DFT results

## CuAlF6 in R-3
SevenNet-l3i5 (machine-learned potential) results
elastic stiffness c44: 57.65 GPa
VRH Poisson's ratio: 0.101
longitudinal wave velocity of the polycrystalline aggregate: 5.056 km/s
transverse acoustic velocity vT in polycrystalline form: 3.369 km/s
θD from the mean sound velocity: 485.9 K

## PdNiIn2 in Fm-3m, neutral nickel vacancy defect (Vac_{Ni}), supercell of 32 atoms
DFT-HSE06 results
average DOS within approximately ±0.4 eV of the Fermi level: 0.312 states/eV per atom

## TaW3S5Se3 in P3m1, molybdenum at the tungsten position (Mo_{W}) (site 1 of 3), substituted fraction x = 1/9
r2SCAN+D3(BJ) results
average DOS within approximately ±0.4 eV of the Fermi level: 0.182 states/eV per atom

## HfIrCoIn in F-43m, iron at the cobalt position (Fe_{Co}), substituted fraction x = 1/8
DFT-PBEsol results
length of lattice vector a: 6.329 Å
⟨dNN⟩ (dopant site, 8-fold coordination): 2.734 Å
ΔV/V (per-atom volumes): -0.169 %

## KBaSb in P63/mmc
WC results
remark: doubtful: the gap is so narrow that the bands may be crossed or inverted
calculated lowest direct band-gap energy E_dir: 0.243 eV

## Co2Pt3Ni4 in C2/m
PET-OMat-S (machine-learned potential) results
bulk modulus B: 193 GPa

## Cu2Sn3 in P63/mmc
DFT-PBEsol results
enthalpy of formation: -0.03 eV/atom

## Ge3Bi12Si2Te19 in Cm, close pair
rVV10 results
remark: doubtful
defect–defect interaction energy (negative if attractive): -0.822 eV